## wurtzite AlN [No. 186], Re incorporated on the Al sublattice, charge -1, spin 5/2, about C3v symmetry, nucleus: Al with 4 N at 1.85 to 1.90 Å, 3.02 Å from the atom with the most spin, mean of 9 alike
r2SCAN on HSE06 geometries results
remark: the isotropic part lacks core polarization
a_iso(²⁷Al): 3.31 MHz
b(²⁷Al) = (A_∥ − A_iso)/2: -0.42 MHz

## α-Al2O3, Tc incorporated on the Al sublattice, charge 0, spin 1, about C1 symmetry, nucleus: Al with 6 O at 1.85 to 1.96 Å, 2.84 Å from the atom with the most spin
r2SCAN on HSE06 geometries results
remark: the isotropic part lacks core polarization
a_iso(²⁷Al): 5.83 MHz
b(²⁷Al) = (A_∥ − A_iso)/2: 0.77 MHz